First-principles data

Formula  Symmetry  Case  Functional  Remark  ¹¹⁵In isotropic hyperfine constant [MHz]  Anisotropic ¹¹⁵In hyperfine interaction constant b (A∥ = a + 2b) [MHz]
bixbyite In2O3  Ia-3  Ni on In's site, charge -1, spin 1, on the In site with 6 O at a mean 2.18 Å, about S6 symmetry, nucleus: In with 6 O at 2.11 to 2.25 Å, 3.81 Å from the atom with the most spin, mean of 6 alike  HSE06 hybrid DFT  the isotropic part lacks core polarization  5.59  0.59
ZnGaInO4  P2/m  aluminum on the gallium site paired with a gallium vacancy, Ga and Zn ordered in rows, charge -2, spin 1/2, about Cs symmetry, nucleus: In with 6 O at 2.16 to 2.24 Å, 3.08 Å from the atom with the most spin  PBEsol on HSE06 geometries  the isotropic part lacks core polarization  -11.6  -0.32